Within r²SCAN, SrGe<sub>2</sub>B<sub>2</sub>O<sub>8</sub> (No. 62) is found to have a static permittivity of 7.
Hf<sub>3</sub>O<sub>3</sub>N<sub>2</sub> (No. 63) was studied in r²SCAN, where its static permittivity equals 17.
plutonium(III) oxysulfide (Pu<sub>2</sub>O<sub>2</sub>S) (No. 164) was studied in r2SCAN+U and PBEsol+U, where its static permittivity equals 21.
CaSc2O4 (Cmcm) was studied in r²SCAN, where its static permittivity equals 20.
Within r2SCAN and r2SCAN+rVV10, CsAl(NH<sub>2</sub>)<sub>4</sub> (No. 85) is found to have a static permittivity of 9.
Tl<sub>2</sub>PbCu(NO<sub>2</sub>)<sub>6</sub> (No. 69) was studied in r2SCAN and HSE06, where its static permittivity equals 16.
Within r²SCAN, KLiSe (potassium lithium selenide) (No. 129) is found to have a static permittivity of 8.
Within r2SCAN and r2SCAN+rVV10, P<sub>2</sub>S<sub>7</sub> (No. 14) is found to have a static permittivity of 6.